Calculated properties

formula  space group  system  theory  remark  substitution energy [eV]
HfTaS₂Se₂  P3m1, no. 156  Te(S) (next to 3 Hf), 1 in 8  DFT (r2SCAN)  doubtful: it includes the strain energy of another functional's geometry  1.6
Sc₄P₃Te  P6₃/mmc, no. 194  S(P) (site 1 of 2), 1 in 18  MS1  doubtful: it includes the strain energy of another functional's geometry  -0.9
Zn₄S₃Se  Cm, no. 8  I(S) (site 1 of 6), 1 in 12  r²SCAN+D3(BJ)  doubtful: it includes the strain energy of another functional's geometry  2.8
IrRh₅Al₆  C2/m, no. 12  Ge(Al) (next to 2 Ir and 6 Rh), 1 in 18  BEEF-vdW  doubtful: it includes the strain energy of another functional's geometry  2.0
HfSeTe  P3m1, no. 156  As(Se) (site 1 of 4), 1 in 16  rev-vdW-DF2  doubtful: it includes the strain energy of another functional's geometry  1.8
IrCo₂Pt  P4/nmm, no. 129  Ga(Pt), 1 in 8  DFT (r2SCAN)  -  -0.8
HfPd9Sn2  P4/mmm  Al substituting for Sn, 1 in 4  DFT (r2SCAN)  -  -0.5
Sn₂Si₅  P1, no. 1  P(Si) (site 7 of 10), 1 in 20  DFT (PBEsol)  -  0.3
InAl2BP4  C2  Si substituting for B, 1 in 6  hybrid DFT (HSE06)  -  -0.6
SrMg₆Ag₂  P4/mmm, no. 123  Y(Sr), 1 in 4  LAK  doubtful: it includes the strain energy of another functional's geometry  0.3
Sc3Te4  Cmmm  Br substituting for Te (5-fold site), 1 in 16  DFT (r2SCAN)  -  0.1
lautite (CuAsS)  -  N(S), 1 in 8  DFT (PBEsol)  -  1.7
Ni6Sb  P4/mmm  Co substituting for Ni (site 2 of 3), 1 in 24  PET-OMat-S (machine-learned potential)  -  0.0
D019 Fe3Ge  P63/mmc  Li substituting for Ge, 1 in 6  DFT (PBEsol)  -  1.4
Sn₂GeSi₃N₈  R3m, no. 160  Bi(Sn) (4-fold site), 1 in 4  DFT (r2SCAN)  -  3.3
HfPdNiAl  P6₃mc, no. 186  Cu(Ni), 1 in 8  hybrid DFT (HSE06)  -  0.5
Mg2SiO4  P-3m1  Mo substituting for Si, 1 in 6  r²SCAN+D3(BJ)  -  5.1
mcbirneyite (Cu₃V₂O₈)  -  Ta(V), 1 in 4  r²SCAN+rVV10  doubtful: it includes the strain energy of another functional's geometry  -0.9
chalcopyrite AgInTe₂  -  Be(In), 1 in 8  r²SCAN+rVV10  doubtful  0.7
hcp Ni  P63/mmc  Fe substituting for Ni, 1 in 36  PET-OMat-S (machine-learned potential)  -  -0.4
Pd₂Ni₂GeSi  P4mm, no. 99  Fe(Ni), 1 in 8  MACE-MPA-0 (machine-learned potential)  -  0.9
scheelite-type BaWO₄  I4₁/a, no. 88  Gd(W), 1 in 4  DFT (PBEsol)  -  5.5
InSb-IV  Cmcm, no. 63  Ti(In) (site 1 of 2), 1 in 12  DFT (r2SCAN)  -  0.5
Ti₂PtPdIn₂  P6̄m2, no. 187  Pb(In) (next to 3 Pd, 2 Pt and 6 Ti), 1 in 12  SevenNet-0 (machine-learned potential)  -  0.8